DFT results

Pb2UTeO8 in P21/c, monoclinic, neutral Pb monovacancy, 24 atoms per supercell / B3PW91 / theoretical maximum gap around the Fermi energy 2.047 eV / theoretical gap between the highest occupied and lowest unoccupied levels 2.047 eV
Fe2KRbSe4 in C2, monoclinic, substitutional Pb on the Fe site (site 2 of 2), site fraction 1/8 / r²SCAN / substitution energy 1.42 eV
CaIr2GaSi in P4/nmm, (100) surface, 8.2 Å film / LDA (remark: doubtful: it includes the strain energy of another functional's geometry) / surface energy γ 1.75 J/m²
NbSeSI2 in P-1, triclinic / rVV10 / lowest optical-branch frequency at the BZ center (negative for an imaginary mode) 53.92 cm^-1
(010) Al4Cu2Ti3 surface in C2/m, monoclinic, film 8.5 angstroms in thickness / PBEsol / electronic density of states near the Fermi level (within about 0.2 eV) 0.824 states/eV per atom
gallium sesquiselenide in I41md, tetragonal, neutral Se monovacancy (3-fold site), supercell size: 40 atoms, chemical potential limit: Ga-rich / PBEsol / ΔE_f 1.03 eV
Sn2Ni4Sr4Si3Ge3 in Cm, monoclinic / PBEsol / volume 19.7 Å³/atom
AuSnNb4C2 in C2/m, monoclinic / r²SCAN / Au–neighbour distance averaged over the 12 closest atoms 3.076 Å / Sn–neighbour distance averaged over the 12 closest atoms 3.084 Å
(110) Hg3Cs2Ge2S8 surface in P-1, triclinic, film 8.0 angstroms in thickness / r²SCAN / theoretical minimum vertical band gap 2.320 eV
(001) CoNbSi surface in P4/nmm, tetragonal, film 12.3 angstroms in thickness / r²SCAN / theoretical electronic band gap 0.00 eV
MoNb2Zr3N6 in P-6m2, hexagonal / r²SCAN / electronic density of states near the Fermi level (within about 0.4 eV) 0.432 states/eV per atom
Cr3W in Fm-3m, cubic, neutral Cr monovacancy (next to 8 Cr), 32 atoms per supercell / BEEF-vdW (remark: doubtful) / electronic density of states near the Fermi level (within about 0.4 eV) 0.794 states/eV per atom
CrMnY4Mg2B2 in I4/mmm, tetragonal / AM05+SOC / electronic density of states near the Fermi level (within about 0.4 eV) 0.802 states/eV per atom / maximum spin magnetic moment on a single atom 2.859 Bohr magnetons / maximum absolute site-resolved orbital moment m_orb 0.025 Bohr magnetons
(100) In6Pt4Ba surface in I-42m, tetragonal, film 10.6 angstroms in thickness / HISS (remark: doubtful: it includes the strain energy of another functional's geometry) / surface energy γ 1.43 J/m²
K2MgCl2I2 in I4/mmm, neutral H interstitial, 35-atom cell / LDA (remark: doubtful: differences from other cells or methods may come from unequal k-meshes, smearings or other settings) / maximum spin magnetic moment on a single atom 0.293 Bohr magnetons
Ta2NbW3Al2 in C2 / PBEsol / heat of formation -0.11 eV/atom